Computed values

compound  space group  system  method  remark  result
ThCl4(001)/Sr3Ti2O7(001)  -  -  r2SCAN+rVV10  -  work of separation (WoS) 0.925 J/m^2; shortest interatomic distance across the interface 2.07 Å; interfacial dipole shift 2.63 eV
cubic ordered ZnSe0.75S0.25  P-43m  (210) surface plane  r²SCAN  -  surface formation energy 0.77 J/m^2
PrMg(100)/ZrRh3(100)  -  -  r2SCAN+rVV10  -  work of separation (WoS) 4.05 J/m^2; shortest interatomic distance across the interface 2.83 Å; contact potential across the interface -2.24 eV
Mo2C(010)/MoSi2(110), fit 2  -  -  r2SCAN+rVV10  -  work of separation (WoS) 4.31 J/m^2; shortest interatomic distance across the interface 1.96 Å; contact potential across the interface 0.331 eV
β-In0.25Ga1.75O3/β-Al0.25Ga1.75O3 on β-Al0.25Ga1.75O3(001)  -  -  a dielectric-dependent hybrid + SOC  this method failed a lab check: barrier for holes  valence band offset (first layer relative to the second layer) 0.00374 eV
bilayer HfTe2  -  -  r2SCAN+rVV10  -  interfacial normal stiffness 52.5 GPa/nm; shear stiffness Ks 19.5 GPa/nm; vertical separation Δz from the lower layer's top atom to the upper layer's bottom atom 3.29 Å
I4/mmm Ba2ZnN2(101) on P-6m2 InSe(0001)  -  -  r2SCAN+rVV10  -  work of separation (WoS) 0.464 J/m^2; shortest interatomic distance across the interface 3.42 Å; interfacial dipole shift -2.87 eV
P-6m2 WC(10-10) on F-43m InSb(100)  -  -  r2SCAN+rVV10  -  shortest interatomic distance across the interface 2.23 Å; interfacial dipole shift 1.29 eV
Zr3GeO8(001)/TaON(100)  -  -  r2SCAN+rVV10  -  work of separation (WoS) 3.03 J/m^2; shortest interatomic distance across the interface 2.02 Å; interfacial dipole shift -0.688 eV
SiGe (Ge content 25%)/SiGe (Ge content 78.125%) grown on Si0.75Ge0.25(001)  -  -  HSE06 + SOC  -  conduction band offset (second layer relative to the first layer) 0.242 eV; valence band offset (first layer relative to the second layer) -0.552 eV; computed bandgap of the first layer 1.02 eV; computed bandgap of the second layer 0.710 eV
SiO2(100) [P41212] grown on Na3AgO2(112)  -  -  r2SCAN+rVV10 with HSE06 band edges  -  valence band offset (film relative to the substrate) -4.17 eV; conduction band offset (film relative to the substrate) 1.09 eV
ZnTe(110) grown on Gd3Ga5O12(110)  -  -  r2SCAN+rVV10 with HSE06 band edges  4f levels left out  valence band offset (film relative to the substrate) 2.81 eV; conduction band offset (film relative to the substrate) -0.354 eV
P4/mmm Sr2Nb5O9(001) on Fm-3m Ir(100), fit 2  -  -  r2SCAN+rVV10  -  work of separation (WoS) 3.03 J/m^2; shortest interatomic distance across the interface 2.34 Å; contact potential across the interface -3.00 eV
VN(100)/LaLuO3(100)  -  -  r2SCAN+rVV10  -  shortest interatomic distance across the interface 2.01 Å; interfacial dipole shift 0.701 eV
In0.25Al0.3125Ga0.4375N/GaN grown on GaN(10−10)  -  -  HSE06 + SOC  -  conduction band offset (second layer relative to the first layer) 0.283 eV; computed bandgap of the first layer 3.01 eV; computed bandgap of the second layer 3.22 eV
I4/mcm Ta2B(101) on P42/mnm TiO2(100)  -  -  r2SCAN+rVV10  -  shortest interatomic distance across the interface 1.92 Å; interfacial dipole shift -1.79 eV